At the HSE06 level, a (100)-cut slab of V-Rh compound V4Rh5 (about 8 Å thick ({110} on the underlying cubic axes), with Ru for the outermost Rh) shows a DOS within ~0.2 eV of EF of 0.553 states/eV per atom.
At the HSE06 level, a (110) film of Cu4Al (about 12 Å thick ({210} on the underlying cubic axes), with Pt for the outermost Cu) shows a DOS within ~0.2 eV of EF of 0.246 states/eV per atom.
At the PBEsol level, rhombohedral Ag-Cu compound Ag4Cu(10-11) surface (space group R-3m) (9.8 Å film) shows a DOS within ~0.2 eV of EF of 0.269 states/eV per atom.
At the HSE06 level, the (010) surface of VNiGe (space group P21/m) (4.0 Å film) shows a DOS within ~0.2 eV of EF of 0.418 states/eV per atom.